Simulation summary

Within PBEsol, TaMoRhPt [#47] is found to have a ΔHf of -0.5 eV per atom.
Within r2SCAN, VAu4 [#139] (+3% biaxial strain in the (001) plane) (remark: without LO-TO splitting) is found to have a maximum zone-center phonon frequency (no LO-TO splitting) of 237 cm-1.
Within r2SCAN, LiCdSeCl [#160] is found to have a ΔHf of -1.3 eV per atom.
Ba2Te3S [P1] was studied in PBEsol, where its GH equals 9.33 GPa, its VRH Young's modulus equals 25.35 GPa, its largest normal-mode wavenumber at the simulation cell's Brillouin-zone center equals 259.2 cm-1, its Poisson's ratio (Hill) equals 0.359, its polycrystalline P-wave velocity equals 2.853 km/s and its aggregate shear-wave velocity VS equals 1.337 km/s.
HgZnS2 [I-42d] (at 4.5 GPa) was studied in MACE-MPA-0 (machine-learned potential), where its lowest zone-centre optic mode frequency (negative when imaginary) equals 34.08 cm-1.
Within PBEsol, YRhPtPd [Pmmm] is found to have an intrinsic resistivity at 300 K of 20 micro-ohm cm.
Sn5Ge2Si3 [#44] was studied in HISS (remark: doubtful), where its calculated direct gap Eg,dir equals 0.232 eV.
FeNiAl2 [P4/mmm] (on the lattice of FePdAl2) was studied in PBEsol, where its lowest zone-centre optic mode frequency (negative when imaginary) equals 164.5 cm-1.
Within LDA, KNa2CuO2 [#139] is found to have a calculated energy gap of 1.5 eV.
LaY2TiO [#123] (on the lattice of LaY2ZrO) was studied in r2SCAN, where its average nearest-neighbor distance equals 2.621 Å and its average of the 12 shortest interatomic distances from the Ti site equals 3.487 Å.
HfNi2Si2 [#139] (-2% uniaxial strain along [001]) was studied in r2SCAN, where its intrinsic resistivity at 300 K equals 12 micro-ohm cm.
Within rev-vdW-DF2, Sn3GeS2Se6 [Pm] is found to have a formation energy referenced to the Pmn21 phases of Sn2SSe3 and Ge2SSe3 of 10.22 meV per atom.
Within HSE06, Li2Mg2TlGaO6 [C2] (+1.5% biaxial strain in the (001) plane, other dimensions held) is found to have a calculated direct gap Eg,dir of 3.373 eV.
Within LDA, NiCo3 [#221] (on the lattice of MoCo3) is found to have a lowest zone-centre optic mode frequency (negative when imaginary) of 153.3 cm-1.
Heusler Co2MnSb [Fm-3m] (at 6 GPa) was studied in r2SCAN, where its lattice constant a equals 5.912 Å, its crystallographic density Dx equals 9.467 g/cc, its average nearest-neighbor distance equals 2.560 Å, its shortest Co–neighbor distance in the first coordination shell equals 2.560 Å, its maximum distance from Co to its first-shell neighbors equals 2.560 Å and its volumetric strain equals -3.042 %.
Within SevenNet-0 (machine-learned potential), PtLiAgSb [#216] (on the lattice of PtPdAgSb) (remark: without LO-TO splitting) is found to have a maximum zone-center phonon frequency (no LO-TO splitting) of 268 cm-1.